DFT results

When CaPt2Be2 [I4/mmm] is calculated with r2SCAN meta-GGA, the magnetic moment is 0.00 μB/atom.

We ran a learned potential, at 300 K with vibrations, on a structure that the potential relaxed and DFT didn't on Zn8I2O15 [P-31m] and found that its volume at 300 K with vibrations by a learned potential is 10.66 Å³ per atom.

We ran r2SCAN meta-GGA on Tl2HgGeS4 [I-42m] and found that its formation energy is -0.42 eV/atom.

When NaZr2N3 [Cm] is calculated with r²SCAN, of the electrons alone, the refractive index is 2.881 and the birefringence is 0.184.